Computed values

Calculations on tetragonal spinel Mn3O4 with vdW-DF-cx yield a heat of formation of -1.7 eV atom⁻¹. Experiment gives Mn3O4 (I41/amd) a formation enthalpy of -1387.8 kJ/mol (298 K).

Calculations on In4(P2S6)3 [P21/c] with PBE+D3 yield a cell parameter a of 6.771 Å, a b lattice parameter of 10.520 Å, a length of lattice vector c of 18.195 Å and a β of 107.46 degrees.